Computed values

According to HSE06, ordered Mg$_{0.5}$Zn$_{0.5}$La (space group P4/mmm, #123) has an elastic constant C13 of 28.98 GPa, an elastic constant C33 of 49.53 GPa, an elastic constant C44 of 35.44 GPa, a Poisson's ratio (Hill average) of 0.256, a longitudinal speed of sound in a polycrystal of 3.637 km/s and a transverse speed of sound in a polycrystal of 2.083 km/s.

At the optB88-vdW level, Au$_2$SbSn (space group R$\bar{3}$m, #166) shows an elastic constant C13 of 63.73 GPa, an elastic constant C33 of 75.96 GPa, an elastic constant C44 of 33.49 GPa, a Poisson's ratio (Hill average) of 0.395, a longitudinal speed of sound in a polycrystal of 2.878 km/s and a transverse speed of sound in a polycrystal of 1.198 km/s.

At the PBEsol level, CuZn2AlS4 (space group I-42m) shows an elastic constant C13 of 70.49 GPa, an elastic constant C33 of 114.7 GPa, an elastic constant C44 of 49.13 GPa, a Poisson's ratio (Hill average) of 0.316, a longitudinal speed of sound in a polycrystal of 5.815 km/s and a transverse speed of sound in a polycrystal of 3.016 km/s.

At the PBEsol level, MgRu$_2$V (space group P4/mmm, #123) shows an elastic constant C13 of 119.5 GPa, an elastic constant C33 of 221.6 GPa, an elastic constant C44 of 78.21 GPa, a Drude plasma energy (mean over directions) of 5.059 eV, a Drude plasma energy (in the basal plane) of 5.663 eV and a Drude plasma energy (along c) of 3.558 eV.

At the HISS level, AuRu (space group P4/nmm, #129) shows an elastic constant C13 of 146.7 GPa, an elastic constant C33 of 262.8 GPa, an elastic constant C44 of 61.70 GPa, a Poisson's ratio (Hill average) of 0.323, a longitudinal speed of sound in a polycrystal of 4.454 km/s and a transverse speed of sound in a polycrystal of 2.276 km/s.

At the PBEsol level, Cs2SrSnTe4 (space group I-42m) shows an elastic constant C13 of 8.58 GPa, an elastic constant C33 of 38.22 GPa, an elastic constant C44 of 3.81 GPa, a Poisson's ratio (Hill average) of 0.359, a longitudinal speed of sound in a polycrystal of 2.045 km/s and a transverse speed of sound in a polycrystal of 0.959 km/s.

According to PBEsol, AsBaBiO$_6$Sr (space group R3, #146) has an elastic constant C13 of 95.32 GPa, an elastic constant C33 of 207.3 GPa, an elastic constant C44 of 27.33 GPa, a Poisson's ratio (Hill average) of 0.432, a longitudinal speed of sound in a polycrystal of 4.729 km/s and a transverse speed of sound in a polycrystal of 1.640 km/s.

According to LDA, BiSiTe$_3$ (space group P$\bar{3}$1m, #162) has an elastic constant C13 of 14.51 GPa, an elastic constant C33 of 28.35 GPa, an elastic constant C44 of 11.62 GPa and a Poisson's ratio (Hill average) of 0.274.

According to PBEsol, AsCa$_4$ClTe$_2$ (space group I4/mmm, #139) has an elastic constant C13 of 17.41 GPa, an elastic constant C33 of 55.84 GPa, an elastic constant C44 of 17.91 GPa, a Poisson's ratio (Hill average) of 0.242, a longitudinal speed of sound in a polycrystal of 4.277 km/s and a transverse speed of sound in a polycrystal of 2.497 km/s.

According to PBEsol, H$_6$K$_2$Ti (space group P$\bar{6}$2m, #189) has an elastic constant C13 of 10.52 GPa, an elastic constant C33 of 120.0 GPa, an elastic constant C44 of 20.22 GPa, a Poisson's ratio (Hill average) of 0.233, a longitudinal speed of sound in a polycrystal of 5.913 km/s and a transverse speed of sound in a polycrystal of 3.489 km/s.

At the rVV10 level, SnB2O3H2 (space group P31m) shows an elastic constant C13 of 12.54 GPa, an elastic constant C33 of 47.10 GPa, an elastic constant C44 of 19.82 GPa and a Poisson's ratio (Hill average) of 0.196.

At the BEEF-vdW level, As$_2$Be$_2$Sr (space group I4/mmm, #139) shows an elastic constant C13 of 27.25 GPa, an elastic constant C33 of 111.8 GPa, an elastic constant C44 of 16.11 GPa, a Poisson's ratio (Hill average) of 0.294, a longitudinal speed of sound in a polycrystal of 4.670 km/s and a transverse speed of sound in a polycrystal of 2.521 km/s.

According to PBEsol, As$_4$CdSi$_2$Zn (space group I$\bar{4}$, #82) has an elastic constant C13 of 55.23 GPa, an elastic constant C33 of 99.60 GPa, an elastic constant C44 of 49.95 GPa, a Poisson's ratio (Hill average) of 0.275, a longitudinal speed of sound in a polycrystal of 4.963 km/s and a transverse speed of sound in a polycrystal of 2.764 km/s.

At the PBEsol level, AgTaTiW (space group P4mm, #99) shows an elastic constant C13 of 138.6 GPa, an elastic constant C33 of 206.4 GPa, an elastic constant C44 of 50.18 GPa, a Drude plasma energy (mean over directions) of 4.603 eV, a Drude plasma energy (in the basal plane) of 4.339 eV and a Drude plasma energy (along c) of 5.091 eV.

According to PBEsol, I$_2$KTl (space group R3m, #160) has an elastic constant C13 of 12.15 GPa, an elastic constant C33 of 26.77 GPa, an elastic constant C44 of 9.75 GPa, a Poisson's ratio (Hill average) of 0.325, a longitudinal speed of sound in a polycrystal of 2.132 km/s and a transverse speed of sound in a polycrystal of 1.085 km/s.

According to PBEsol, ClNa$_2$O$_6$Sc (space group R$\bar{3}$, #148) has an elastic constant C13 of 80.43 GPa, an elastic constant C33 of 233.5 GPa, an elastic constant C44 of 75.87 GPa, a Poisson's ratio (Hill average) of 0.260, a longitudinal speed of sound in a polycrystal of 8.148 km/s and a transverse speed of sound in a polycrystal of 4.642 km/s.

At the HSE06 level, SSc$_2$Si (space group R$\bar{3}$m, #166) shows an elastic constant C13 of 57.47 GPa, an elastic constant C33 of 157.6 GPa, an elastic constant C44 of 72.67 GPa, a Poisson's ratio (Hill average) of 0.254, a longitudinal speed of sound in a polycrystal of 6.805 km/s and a transverse speed of sound in a polycrystal of 3.909 km/s.

According to PBEsol, AsMo (space group P$\bar{6}$m2, #187) has an elastic constant C13 of 157.5 GPa, an elastic constant C33 of 419.9 GPa, an elastic constant C44 of 162.0 GPa, a Poisson's ratio (Hill average) of 0.260, a longitudinal speed of sound in a polycrystal of 6.320 km/s and a transverse speed of sound in a polycrystal of 3.602 km/s.

According to PBEsol, Al$_4$Ga$_2$P$_3$Sb$_3$ (space group P$\bar{4}$m2, #115) has an elastic constant C13 of 49.18 GPa, an elastic constant C33 of 101.0 GPa, an elastic constant C44 of 45.54 GPa, a Poisson's ratio (Hill average) of 0.267, a Vickers hardness (empirical estimate) of 5.561 GPa and a longitudinal speed of sound in a polycrystal of 5.372 km/s.

At the PBEsol level, RhTiZr$_2$ (space group P4/mmm, #123) shows an elastic constant C13 of 109.5 GPa, an elastic constant C33 of 175.5 GPa, an elastic constant C44 of 55.10 GPa, a Poisson's ratio (Hill average) of 0.349, a longitudinal speed of sound in a polycrystal of 5.086 km/s and a transverse speed of sound in a polycrystal of 2.448 km/s.

At the PBEsol level, ordered In$_{0.6}$Ga$_{0.4}$P (space group I$\bar{4}$m2, #119) shows an elastic constant C13 of 55.93 GPa, an elastic constant C33 of 109.1 GPa, an elastic constant C44 of 49.62 GPa, a Poisson's ratio (Hill average) of 0.276, a Vickers hardness (empirical estimate) of 5.787 GPa and a longitudinal speed of sound in a polycrystal of 5.206 km/s.

At the PBEsol level, Cs2AgI (space group R3m) shows an elastic constant C13 of 6.01 GPa, an elastic constant C33 of 15.10 GPa, an elastic constant C44 of 5.65 GPa, a Poisson's ratio (Hill average) of 0.322, a longitudinal speed of sound in a polycrystal of 1.763 km/s and a transverse speed of sound in a polycrystal of 0.904 km/s.

According to PBEsol+D3(BJ), NaLaTe2 (space group R-3m) has an elastic constant C13 of 25.43 GPa, an elastic constant C33 of 42.26 GPa, an elastic constant C44 of 23.58 GPa, a Poisson's ratio (Hill average) of 0.268, a longitudinal speed of sound in a polycrystal of 3.327 km/s and a transverse speed of sound in a polycrystal of 1.874 km/s.

At the PBEsol level, MgGa2As2O7 (space group R32) shows an elastic constant C13 of 16.91 GPa, an elastic constant C33 of 96.97 GPa, an elastic constant C44 of 1.20 GPa and a Poisson's ratio (Hill average) of 0.411.

At the PBEsol level, Mg$_2$Te$_7$Zn$_5$ (space group R3m, #160) shows an elastic constant C13 of 27.02 GPa, an elastic constant C33 of 86.97 GPa, an elastic constant C44 of 13.84 GPa, a Poisson's ratio (Hill average) of 0.321, a longitudinal speed of sound in a polycrystal of 3.686 km/s and a transverse speed of sound in a polycrystal of 1.893 km/s.

At the HISS+SOC level, HfNa$_2$O$_6$Se (space group R$\bar{3}$, #148) shows an elastic constant C13 of 105.6 GPa, an elastic constant C33 of 296.9 GPa, an elastic constant C44 of 82.14 GPa, a Poisson's ratio (Hill average) of 0.268, a longitudinal speed of sound in a polycrystal of 6.978 km/s and a transverse speed of sound in a polycrystal of 3.928 km/s.

At the optPBE-vdW level, IrPtAl2 (space group P4/mmm) shows an elastic constant C13 of 160.4 GPa, an elastic constant C33 of 274.8 GPa, an elastic constant C44 of 86.40 GPa, a Poisson's ratio (Hill average) of 0.312, a longitudinal speed of sound in a polycrystal of 5.011 km/s and a transverse speed of sound in a polycrystal of 2.621 km/s.

According to PBEsol, CuGa$_2$Ir$_2$Ti$_2$V (space group P$\bar{4}$m2, #115) has an elastic constant C13 of 178.6 GPa, an elastic constant C33 of 244.7 GPa, an elastic constant C44 of 121.5 GPa, a largest spin moment on one atom of 1.648 μB, a Poisson's ratio (Hill average) of 0.331 and a longitudinal speed of sound in a polycrystal of 5.250 km/s.

At the PBEsol level, Cd$_3$HgMgTe$_5$ (space group R3m, #160) shows an elastic constant C13 of 27.32 GPa, an elastic constant C33 of 64.80 GPa, an elastic constant C44 of 11.69 GPa, a Poisson's ratio (Hill average) of 0.348, a longitudinal speed of sound in a polycrystal of 3.160 km/s and a transverse speed of sound in a polycrystal of 1.524 km/s.

According to PBEsol, BeHgMg$_2$Te$_4$ (space group R3m, #160) has an elastic constant C13 of 29.22 GPa, an elastic constant C33 of 80.74 GPa, an elastic constant C44 of 10.97 GPa, a Poisson's ratio (Hill average) of 0.347, a longitudinal speed of sound in a polycrystal of 3.384 km/s and a transverse speed of sound in a polycrystal of 1.636 km/s.

According to PBEsol, Mo$_2$PSi (space group P4mm, #99) has an elastic constant C13 of 153.4 GPa, an elastic constant C33 of 377.6 GPa, an elastic constant C44 of 169.6 GPa, a Drude plasma energy (mean over directions) of 4.727 eV, a Drude plasma energy (in the basal plane) of 4.589 eV and a Drude plasma energy (along c) of 4.992 eV.

According to BEEF-vdW, SrCa3S4 (space group P4/mmm) has an elastic constant C13 of 21.49 GPa, an elastic constant C33 of 114.2 GPa, an elastic constant C44 of 31.33 GPa, a Poisson's ratio (Hill average) of 0.216, a longitudinal speed of sound in a polycrystal of 6.002 km/s and a transverse speed of sound in a polycrystal of 3.612 km/s.